Simulation summary

[r2SCAN+rVV10] orthorhombic Fr2Se2 in #71: effective electron mass in the b direction = 0.52 m_0, electron effective mass along [001] = 0.62 m_0, electron effective mass m_e* along the a direction = 0.70 m_0
[HSE06] Rb3ScSi2O7 in P63/mmc: calculated band gap = 5.48 eV
[r2SCAN] monoclinic Ba3In2Sn4 in #12: per-atom electron population of the occupied Sn(5s) states = 1.5, barycentre of the filled part of the Sn 5s band referenced to the Fermi energy = -7.25 eV, per-atom electron population of the occupied Sn(5p) states = 3.3, barycentre of the filled part of the Sn 5p band referenced to the Fermi energy = -2.16 eV
[r2SCAN] tetragonal Nb6WMn in #139: DOS at the Fermi level (SOC included) = 1.00 per eV per atom, E_coh with spin-orbit coupling = 6.08 eV atom⁻¹
[r2SCAN] orthorhombic NaLiMgCl4 in #74: conduction-band effective mass = 0.43 m_0
[r2SCAN+rVV10] K2TiPoS2 in Cmcm: ⟨q_Bader⟩(K) = 0.81 e, ⟨q_Bader⟩(Ti) = 1.72 e, ⟨q_Bader⟩(Po) = -1.01 e, ⟨q_Bader⟩(S) = -1.17 e
[r2SCAN+rVV10] triclinic C24H24B2O6 in #2: calculated direct gap E_g^dir = 3.17 eV
[r2SCAN+U] tetragonal Cs2UOCl5 in #107: density of states effective mass for electrons = 14 m_0, effective conduction band density of states (300 K) = 1.4e+21 cm^-3, energy of the next same-spin conduction band above the lowest conduction band = 0.00 eV, separation between E_c↑ and E_c↓ = 0.52 eV, hole DOS mass m_dh = 25 m_0, effective valence band density of states (300 K) = 3.1e+21 cm^-3
[r2SCAN+U+rVV10] tetragonal Rb3VCl7 in #127: heat of formation = -1.83 eV atom⁻¹
[r2SCAN+rVV10] monoclinic C12H10Br2N2 in #14: elastic modulus c44 = 10.3 GPa, elastic modulus c55 = 9.5 GPa, elastic modulus c66 = 2.2 GPa, elastic modulus c15 = -1.4 GPa, elastic modulus c25 = 2.9 GPa, elastic modulus c35 = 1.1 GPa
[r2SCAN+rVV10] tetragonal Y2Fe in #139: imaginary part of the interband dielectric function at 0.5 eV = 41, imaginary part of the interband dielectric function at 0.75 eV = 29, imaginary part of the interband dielectric function at 1 eV = 33, imaginary part of the interband dielectric function at 1.25 eV = 29, imaginary part of the interband dielectric function at 1.5 eV = 24, imaginary part of the interband dielectric function at 2 eV = 16
[r2SCAN] CaCoZn in Cm: (ρλ)_max (worst transport axis) = 61.9 ×10⁻¹⁶ Ω m², transport spin polarization = 63 %
[r2SCAN] orthorhombic Nb12ZnAl3 in #47: unscreened Drude plasma frequency ħω_p = 3.58 eV, lowest bulk plasmon energy = 19.01 eV, negative of the ratio of the real to the imaginary part of the permittivity at 633 nm = 0.14, opaque-surface solar absorptance α_sol = 35 %, light transmittance τ_v of a 10 nm layer = 18 %, hyperbolic bandwidth = 0.00 eV
[r2SCAN] monoclinic Nb3WMo6 in #11: per-atom electron population of the occupied Nb(4d) states = 4.2, barycentre of the filled part of the Nb 4d band referenced to the Fermi energy = -2.33 eV, per-atom electron population of the occupied W(5d) states = 4.8, barycentre of the filled part of the W 5d band referenced to the Fermi energy = -2.79 eV, per-atom electron population of the occupied Mo(4d) states = 5.2, barycentre of the filled part of the Mo 4d band referenced to the Fermi energy = -2.44 eV
[r2SCAN+U] triclinic Cs4Co3F10 in #2: T_Curie = 17 K, mean-field transition temperature T_MF = 67 K, T_CW = -23 K
[r2SCAN] Nb6Zn6N in Fd-3m: reflectivity for light of wavelength 450 nm = 54 %, reflectivity for light of wavelength 550 nm = 55 %, reflectivity for light of wavelength 633 nm = 57 %, reflectivity for light of wavelength 650 nm = 58 %
[r2SCAN] rhombohedral Rb2TlSbF6 in #146: calculated direct gap E_g^dir = 4.55 eV, calculated band gap including spin-orbit coupling = 4.10 eV
[r2SCAN] K3GdNb2O8 in P-3m1: per-atom electron population of the occupied K(3p) states = 6.0, occupied K 3p band center relative to the valence band maximum = -11.51 eV, per-atom electron population of the occupied Gd(5d) states = 1.2, occupied Gd 5d band center relative to the valence band maximum = -2.29 eV, per-atom electron population of the occupied Gd(4f) states = 7.1, occupied Gd 4f band center relative to the valence band maximum = -1.67 eV
[r2SCAN+rVV10] hexagonal K6Na3AlSb4 in #194: calculated direct gap E_g^dir = 1.26 eV, calculated band gap including spin-orbit coupling = 1.16 eV
[HSE06] trigonal CaAlIrO6 in #163: calculated band gap = 0.46 eV
[r2SCAN] tetragonal Sc2AgAl9 in #123: L* = 86, color coordinate a* = 0.00, b* = 0.00, CIELAB chroma C* = 0.00
[r2SCAN+rVV10] trigonal CsAu3Te2 in #164: conduction-band effective mass = 0.28 m_0
[r2SCAN+U] triclinic YMo16O44 in #1: energy above the hull (EAH) = 3 meV/atom, density ρ = 4.06 g/cm3
[r2SCAN+U] orthorhombic CsPu2F7 in #65: mean Bader atomic volume of cesium = 38.5 Å^3, mean Bader atomic volume of plutonium = 18.4 Å^3, mean Bader atomic volume of fluorine = 17.4 Å^3